- MgVO3 (#63): HISS computed band gap 5.4 eV
- cotunnite-type CaH2 (Pnma): r²SCAN (remark: without LO-TO splitting) top optical phonon 1170 cm⁻¹
- Bi2InSbTe6 (#8): vdW-DF3-opt1 (remark: doubtful: the gap is so narrow that the bands may be inverted) mean electron mass 0.20 electron masses
- Ba4PbO5 (#79), +3% (001) biaxial strain: r²SCAN energy relative to the unstrained cell 14.26 meV/atom, mean in-plane stress, positive in tension 3.477 GPa
- Ca3ZnO4 (#6): r2SCAN+D3(BJ)-ATM static permittivity 11
- ScHfNi (P4/nmm): HSE06 energy of formation -0.3 eV per atom
- KLaAg2I6 (R3): GGA-PBEsol computed band gap 1.6 eV
- Au3Pt (I4/mmm): r²SCAN density of states within about 0.2 eV of the Fermi level 0.299 states/eV per atom, mean Fermi velocity 9.621 10⁵ m/s, Drude plasma energy (mean over directions) 6.904 eV, Drude plasma energy (in the basal plane) 6.667 eV, Drude plasma energy (along c) 7.355 eV, resistivity times mean free path, ρλ (mean over directions) 11.06 10⁻¹⁶ Ω m²
- rhodium(III) fluoride (RhF3) (#167): r2SCAN+D3(BJ)-ATM computed band gap 1.4 eV
- BePb3STe3 (#160): HSE06 computed smallest direct gap 1.468 eV
- Si2Te5 (#12): WC (remark: doubtful: it includes the strain energy of another functional's geometry) energy of formation 0.1 eV per atom
- Pd2Au2Al (#139): AM05 energy of formation -0.5 eV per atom
- Ga4In2PSb5 (P3m1): GGA-PBEsol lowest optical phonon at the zone centre (negative if imaginary) 25.04 cm⁻¹
- RuPb2 (#140), at 6 GPa: PET-MAD-S 1.6 (machine-learned potential) volume 21 Å³ per atom
- lead niobate (PbNb2O6) (#12): r²SCAN mean distance from the Pb site to its 6 nearest neighbours 2.538 Å
- KRbGa2F6 (P1): WC (remark: doubtful: it includes the strain energy of another functional's geometry) energy of mixing from RbGaF3 and KGaF3 in the P-1 structure 1.770 meV/atom